Computed values

crystal & case & method & remark & ε(+5/+4) − E_VBM, a-In2O3 [eV] \\
\hline
an O vacancy with added N near the interface of amorphous HfO2 on amorphous In2O3 & 2.0 Å into the amorphous HfO2 from interface 1 & r2SCAN & one site in one model; the passivant doesn't stay bonded at the defect; the defect moves or rebonds away from this site; includes a wider rearrangement of the stack; the same calculation in HSE06 missed its lab check & 0.36 \\